Calculated properties

Ni2PtFe3 (space group P4/mmm) | SevenNet-0 (machine-learned potential) | isotropic shear modulus μ (Hill approximation): 54.81 GPa | polycrystalline Young's modulus (Hill): 150.1 GPa | elastic stiffness constant C11: 308.8 GPa | elastic stiffness constant C12: 107.8 GPa | elastic stiffness constant C13: 158.5 GPa | elastic stiffness constant C33: 254.1 GPa
In2Au3PdNi3 (space group Cm) | MACE-MPA-0 (machine-learned potential) | isotropic shear modulus μ (Hill approximation): 31.59 GPa | polycrystalline Young's modulus (Hill): 87.56 GPa | highest Γ-point phonon frequency of the simulation cell: 166.0 cm-1 | enthalpy of mixing ΔH_mix from the C2/m end members Pd4Au3In2 and Ni4Au3In2: 16.81 meV per atom | ν (Hill average): 0.386 | longitudinal wave speed cL in a polycrystal: 3.634 km s⁻¹
Zn2In3 (space group P4/mbm) | PET-OMat-S (machine-learned potential) | isotropic shear modulus μ (Hill approximation): 1.94 GPa | polycrystalline Young's modulus (Hill): 5.71 GPa | elastic stiffness constant C11: 46.58 GPa | elastic stiffness constant C12: 37.39 GPa | elastic stiffness constant C13: 28.92 GPa | elastic stiffness constant C33: 37.31 GPa
Zn6TeS5 (space group P31m) | Stillinger-Weber (force field) | isotropic shear modulus μ (Hill approximation): 28.75 GPa | polycrystalline Young's modulus (Hill): 76.64 GPa | highest Γ-point phonon frequency of the simulation cell: 458.6 cm-1 | enthalpy of mixing ΔH_mix from the P63mc end members ZnTe and ZnS: 26.83 meV per atom | ν (Hill average): 0.333 | longitudinal wave speed cL in a polycrystal: 5.103 km s⁻¹